Simulation summary

## CdCl2-type CdBr2 (space group R-3m), +2.4% biaxial strain in the (0001) plane
PET-OMat-S+D3(BJ) (machine-learned potential) results
energy relative to the unstrained structure: 5.528 meV per atom
mean in-plane stress (negative in compression): 1.222 GPa

## trigonal Cd3Se2Te (space group P-3m1)
PBEsol results
C33: 98.52 GPa
C44: 34.22 GPa
ν_VRH: 0.316
longitudinal acoustic velocity (polycrystalline average): 3.769 km s⁻¹
transverse acoustic velocity v_T in polycrystalline form: 1.954 km s⁻¹
θ_D^el: 226.1 K